Simulation summary

DFT-PBE gives AlBi2Ga3P2 (space group Amm2) a bulk modulus B of 51 GPa.

MACE-MPA-0+D3(BJ) (machine-learned potential) gives La2O6SiZn (space group P4/mmm) a bulk modulus B of 185 GPa.

DFT-PBEsol gives fluorite-type niobium dihydride a bulk modulus B of 193 GPa.

GFN1-xTB (tight binding) gives ordered Si0.5Sn0.5 (space group R-3m) a bulk modulus B of 69 GPa.

PET-OMat-S+D3(BJ) (machine-learned potential) gives InGa2P3 (space group P63mc) a bulk modulus B of 75 GPa.

MACE-MPA-0 (machine-learned potential) predicts that N2OTi2 (space group Cmc21) has a bulk modulus B of 70 GPa.

PET-OMAD-S (machine-learned potential) gives HfSi8Ti2Zr (space group Cm) a bulk modulus B of 131 GPa.

optB88-vdW gives 2H-metallic silver a bulk modulus B of 94 GPa. As measured, Ag (Fm-3m) has a bulk modulus of 100 GPa (approximate value).

DFT-PBEsol gives As2In5N3 (space group I-4m2) a bulk modulus B of 86 GPa.

SevenNet-l3i5 (machine-learned potential) predicts that O6PtSSr2 (space group C2/m) has a bulk modulus B of 73 GPa.

MACE-MPA-0 (machine-learned potential) predicts that HfN4Nb2V (space group Pmm2) has a bulk modulus B of 253 GPa.

PET-OMAD-S (machine-learned potential) gives ordered Mg0.5Zn0.5La3 (space group P4/mmm) a bulk modulus B of 34 GPa.

SevenNet-0 (machine-learned potential) predicts that CrMoN2 (space group Pmm2) has a bulk modulus B of 342 GPa.

PET-OMAD-S (machine-learned potential) predicts that Cd2Sn2AsP3 (space group Cm) has a bulk modulus B of 59 GPa.

PET-OMat-S (machine-learned potential) predicts that MnNi2Pt (space group Cmmm) (remark: not the ground state) has a bulk modulus B of 186 GPa.

SevenNet-0 (machine-learned potential) predicts that SnC3O8 (space group C2) has a bulk modulus B of 87 GPa.

SevenNet-0 (machine-learned potential) predicts that Co2Cu4PdPt (space group P4mm) has a bulk modulus B of 151 GPa.

DFT (LDA) gives InBNP (space group R3m) a bulk modulus B of 139 GPa.

DFT-PBE predicts that AlGa2N3 (space group P-3m1) has a bulk modulus B of 224 GPa.

GFN1-xTB (tight binding) predicts that AsGa5N4 (space group R3m) has a bulk modulus B of 81 GPa.

PET-OMat-S (machine-learned potential) gives Al2GaInSb4 (space group Pm) a bulk modulus B of 44 GPa.

PET-OMat-S (machine-learned potential) gives BeCo3O4 (space group I-42m) (remark: not the ground state) a bulk modulus B of 136 GPa.

optB88-vdW predicts that aurous chloride (space group P42/ncm) has a bulk modulus B of 20 GPa.

PET-MAD-S 1.6 (machine-learned potential) gives CNTaW (space group R3m) a bulk modulus B of 286 GPa.